DFT results

CHGNet 0.3.0 (machine-learned potential) run on VTaO5 (P-1) finished: mixing enthalpy with respect to C2/c Ta2O5 and C2/c V2O5 = 10.71 meV per atom